DFT results

the reaction MoCp(NO)* → Mo(NO)* + (Cp)* on Mo(111) | harmonic transition-state theory on RPBE//rev-vdW-DF2 | log10 of the forward rate constant in s⁻¹ at 200 °C 6.1 | log10 of the forward rate constant in s⁻¹ at 300 °C 7.2 | log10 of the forward rate constant in s⁻¹ at 400 °C 8.0
detachment of the C(CHCH$_3$)CHCHCHCH ring from Rh(cyclo[C(CHCH$_3$)CHCHCHCH])* on Rh(211), with both the ring and Rh remaining adsorbed | harmonic transition-state theory on rev-vdW-DF2 (remark: this method missed its lab check on barriers; an adsorbate's ring lies on the surface, and has nearly left its metal; close to its periodic image, so may depend on the cell's size) | log10 of the forward rate constant in s⁻¹ at 200 °C 8.1 | log10 of the forward rate constant in s⁻¹ at 300 °C 9.0 | log10 of the forward rate constant in s⁻¹ at 400 °C 9.6
scission of surface-bound CCCH$_2$CC(O)O into surface-bound CCH$_2$CC(O)O and a carbon adatom on Ir(100) | harmonic transition-state theory on r2SCAN+rVV10//rev-vdW-DF2 (remark: the same calculation in rev-vdW-DF2 missed its lab check on barriers) | log10 of the forward rate constant in s⁻¹ at 200 °C 4.8 | log10 of the forward rate constant in s⁻¹ at 300 °C 6.2 | log10 of the forward rate constant in s⁻¹ at 400 °C 7.3 | log10 of the site-normalized backward rate constant in s⁻¹ at unit coverages, 300 °C 0.0
the reaction HCOOH* → HCO* + OH* on Ru(0001) precovered with 1.3 hfac per nm², 1.59 nm² cell, hfac: hexafluoroacetylacetonate | harmonic transition-state theory on rev-vdW-DF2 (remark: this method missed its lab check on clean surfaces' barriers; an adsorbed state may be short-lived) | log10 of the forward rate constant in s⁻¹ at 200 °C 8.6 | log10 of the forward rate constant in s⁻¹ at 300 °C 9.2 | log10 of the forward rate constant in s⁻¹ at 400 °C 9.7